Calculated properties

| compound | space group | system | method | lowest optical phonon frequency at Γ (imaginary shown as negative) [cm^-1] |
|---|---|---|---|---|
| wurtzite MgO | P63mc | +1% biaxial strain in the (10-10) plane | rigid-ion Morse (force field) | 152.6 |
| Zr2TaMoC4 | C2/m | - | PET-OMat-S (machine-learned potential) | 115.8 |
| hexagonal Na2MgSn | P6_3/mmc | biaxial ε∥ = -3%, (0001) plane | GGA-PBEsol | 48.72 |
| orthorhombic Al2B2N3As | Amm2 | - | PET-OMAD-S (machine-learned potential) | -284.2 |
| 3R-WS2 | R3m | +2% biaxial strain in the (10-10) plane | optB88-vdW | 282.9 |
| tetragonal ordered Sn0.25Si0.25Ge0.5 | I-42d | biaxial ε∥ = -2%, (001) plane | PET-MAD-S 1.6 (machine-learned potential) | 70.14 |
| tetragonal PbRu2SnO6 | P4/mmm | - | MACE-MPA-0 (machine-learned potential) | -133.3 |
| trigonal YGa4BN6 | P3m1 | - | MACE-MPA-0 (machine-learned potential) | -81.97 |